r2SCAN run on NiAs-type CuSn, +1% uniaxial strain along [0001], other dimensions held (remark: without LO-TO splitting) finished: top optical phonon = 219 cm-1
PBEsol run on Zr2PbSiO8 [I-4m2], +0.8% uniaxial strain along [001] finished: volume = 12.4 Å³/atom
GFN1-xTB (tight binding) run on GeSi5 [P3m1], +1% uniaxial strain along [0001] finished: volume = 22.5 Å³/atom
Stillinger-Weber (force field) run on HgZnS2 [P3m1] finished: lowest optical phonon at the zone centre (negative if imaginary) = 22.84 cm⁻¹